Crystal & System & Functional & Remark & Result \\
\hline
clean Ru(0001) & reaction Ru(PhEt)(Et-chd) → Ru(PhEt)* + Et-chd* (Ru(PhEt)(Et-chd) = (1-ethyl-1,4-cyclohexadiene)(ethylbenzene)ruthenium) at a full inhibitor layer of trimethoxy(propyl)silane (bound by Si(nPr)(OMe)3 → SiC6H15O3* + ½ H2; 1.9 per nm²), surface cell area 1.57 nm² & rev-vdW-DF2//r²SCAN+rVV10 & not checked against measurements; a spectator ligand has slipped on or left its metal; the inhibitors move aside, over an unknown barrier & energy change of reaction from isolated reactants to adsorbed products 0.46 eV \\
H-transfer step from adsorbed CHCHCHCHCCC to the Mo(110) surface, CHCHCHCHCCC* → CCHCHCHCCC* + H* & - & RPBE//rev-vdW-DF2 & not checked against measurements & reaction energy for separately adsorbed reactants and products -0.44 eV \\